Calculated properties

Compound	Symmetry	Method	Remark	Formation energy from the elements [eV per atom]
V2ScLaO8	I-4m2	r2SCAN	-	-3.2
Sr2Mg2AgAu3Zn2	C2	optB88-vdW	doubtful: it includes the strain energy of another functional's geometry	-0.5